compound; system; method; remark; EB(Hf 4f7/2) (adsorbate-free surface E_vac = 0, calibrated to one experimental line) [eV]
Ge(100)-(2×1) with every dimer capped by one SH and one H, the SH groups aligned on one side of the row; "Hf atom (in Cl3Hf; bonded to 3 Cl, and to 2 S of the surface) of the adsorbed product of the step S-H* + HfCl4 → S-HfCl3* + HCl, 0.78 nm⁻² coverage"; r2SCAN ΔSCF on r2SCAN+rVV10 geometries; "its lab check passed, but had no case like this; its calibration, in a metal, may not carry over; the product may have lower forms; less sure, as electrons probably drifted into a level that the hole pulls down; less sure for a transition metal in a compound"; 21.75